Calculated properties

We ran harmonic transition-state theory on r²SCAN+rVV10//rev-vdW-DF2 on the reaction SiBr3I* → SiBr3* + I* on Si-terminated tetragonal MoSi2(112) (remark: the same calculation in rev-vdW-DF2 missed its lab check on barriers) and found that its log10 of the reverse rate coefficient in s⁻¹ per surface site at 300 °C, for unit coverages of the reacting species is -4.8 and its log10 of the reactive sticking probability at 300 °C is -1.2.
When the elementary step SiH2OC(CH3)(CHC(CH3)(O))(ads) → acac(ads) + SiH2(ads) on the Ir(211) surface (acac: acetylacetonate) is calculated with harmonic transition-state theory on RPBE//rev-vdW-DF2 (remark: the saddle has no imaginary mode on a rigid slab; the barrier may be too low, as DFT didn't follow the whole path), the log10 of the reverse rate coefficient in s⁻¹ per surface site at 300 °C, for unit coverages of the reacting species is 3.7.
When the reaction SiH3N(CH3)2* → N(CH3)2* + SiH3* on Si-terminated IrSi(011) (axes b < a < c) is calculated with harmonic transition-state theory on r²SCAN+rVV10//rev-vdW-DF2 (remark: the same calculation in rev-vdW-DF2 missed its lab check on barriers; it probably has a faster way to split; only an estimate, as no saddle converged), the log10 of the reverse rate coefficient in s⁻¹ per surface site at 300 °C, for unit coverages of the reacting species is 1.9 and the log10 of the reactive sticking probability at 300 °C is 0.0.
When the surface reaction Al(acac)Cl2(ads) → AlCl2(ads) + acac(ads) on CoAl(110) with Al/Co termination (acac: acetylacetonate) is calculated with harmonic transition-state theory on RPBE//rev-vdW-DF2, the log10 of the reverse rate coefficient in s⁻¹ per surface site at 300 °C, for unit coverages of the reacting species is 10.2 and the log10 of the reactive sticking probability at 300 °C is -15.2.
When the O-transfer step from adsorbed MoO(CH2CHCHCH2) to the Mo(110) surface, MoO(CH2CHCHCH2)* → Mo(CH2CHCHCH2)* + O* is calculated with harmonic transition-state theory on optB88-vdW//rev-vdW-DF2 (remark: the same calculation in rev-vdW-DF2 missed its lab check on barriers; no saddle was found on the path), the log10 of the reverse rate coefficient in s⁻¹ per surface site at 300 °C, for unit coverages of the reacting species is 7.3.
We ran harmonic transition-state theory on optB88-vdW//rev-vdW-DF2 on Al(CH3CH(CH2)CH3)2* + RhCl3* → Al(CH3CH(CH2)CH3)2Cl* + RhCl2* on the Al/Rh-terminated RhAl(110) surface (remark: the same calculation in rev-vdW-DF2 missed its lab check on barriers; an adsorbate has partly split) and found that its log10 of the reverse rate coefficient in s⁻¹ per surface site at 300 °C, for unit coverages of the reacting species is -0.3.
When the transfer of one CH3CH(CH3)O ligand from adsorbed Ti(CH3CH(CH3)O)(NH3) onto the N/Ti-terminated TiN(100) surface to leave adsorbed Ti(NH3) is calculated with harmonic transition-state theory on optB88-vdW//rev-vdW-DF2 (remark: the same calculation in rev-vdW-DF2 missed its lab check on barriers; a lower minimum than the products' lies just after the saddle), the log10 of the reverse rate coefficient in s⁻¹ per surface site at 300 °C, for unit coverages of the reacting species is 13.1.
We ran harmonic transition-state theory on RPBE//rev-vdW-DF2 on the Cl-transfer step from adsorbed SiH2Cl2 to the Ni(111) surface, SiH2Cl2* → SiH2Cl* + Cl* (remark: it probably has a faster way to split; only an estimate, as no saddle converged; a reactant or product has no intact minimum) and found that its log10 of the reverse rate coefficient in s⁻¹ per surface site at 300 °C, for unit coverages of the reacting species is -2.3.
When the reaction Cu(acac)2* → Cu(acac)* + acac* on Al-terminated θ-CuAl2(001) (acac: acetylacetonate) is calculated with harmonic transition-state theory on optB88-vdW//rev-vdW-DF2 (remark: the same calculation in rev-vdW-DF2 missed its lab check on barriers; the surface itself rearranges; the saddle has no imaginary mode on a rigid slab; it probably has a faster way to split), the log10 of the reverse rate coefficient in s⁻¹ per surface site at 300 °C, for unit coverages of the reacting species is -3.1.
When SiI3OC(CH3)(CHC(CH3)(O))* → acac* + SiI3* on the Ru/Si-terminated (110) surface of CsCl-type RuSi (acac: acetylacetonate) is calculated with harmonic transition-state theory on rev-vdW-DF2 (remark: this method missed its lab check on barriers; it probably has a faster way to split; only an estimate, as no saddle converged), the log10 of the reverse rate coefficient in s⁻¹ per surface site at 300 °C, for unit coverages of the reacting species is -3.5 and the log10 of the reactive sticking probability at 300 °C is 0.0.
We ran harmonic transition-state theory on RPBE//rev-vdW-DF2 on the reaction Ru(C6H6)(tmm)* → Ru(C6H6)* + tmm* on Ru(0001) (tmm: trimethylenemethane) (remark: the path may rise further; only an estimate, as no saddle converged) and found that its log10 of the reverse rate coefficient in s⁻¹ per surface site at 300 °C, for unit coverages of the reacting species is -30.3 and its log10 of the reactive sticking probability at 300 °C is -26.6.
When SiH3SiH2* dissociation into SiH3* and SiH2* on the Co/Si-terminated CoSi2(110) surface is calculated with harmonic transition-state theory on r²SCAN+rVV10//rev-vdW-DF2 (remark: the same calculation in rev-vdW-DF2 missed its lab check on barriers; the barrier may be far too high, as the path may not begin at the reactant's lowest pose; an earlier saddle may be higher), the log10 of the reverse rate coefficient in s⁻¹ per surface site at 300 °C, for unit coverages of the reacting species is 6.7.